An O atom (bonded to 1 In and 2 Ga; 2.08 Å from the defect) at an O vacancy (charge +2; the missing O was bonded to 2 In and 1 Ga; nearest metals Ga at 1.9 Å, In at 2.5 Å, In at 2.8 Å, In at 3.2 Å and In at 3.6 Å) in non-crystalline In-Ga oxide of metal composition In:Ga = 2:1 was studied in r²SCAN (remark: not checked against measurements; a learned potential made the glass; includes a lasting rearrangement of the glass; without the cell's charged background, about 0.2 eV higher per unit of positive charge; with the core hole its sign may differ), where its initial-state O 1s binding-energy shift (relative to its element's mean in the defect-free film) equals -0.01 eV and its initial-state O 1s binding-energy shift (relative to the same atom without the defect) equals 0.38 eV.